{"compound": "h-BN", "space_group": "P63/mmc", "system": "O on N's site next to a vacancy of B, at the measured lattice, charge -1, spin 1/2, about C2v symmetry, nucleus: B with 3 N at 1.43 to 1.45 Å, 3.77 Å from the atom with the most spin, mean of 2 alike", "method": "HSE06", "remark": "in a test radical the isotropic part was over 25% off the all-electron value", "isotropic ¹¹B hyperfine coupling constant [MHz]": 1.87, "b(¹¹B) (A∥ = a + 2b) [MHz]": 0.53}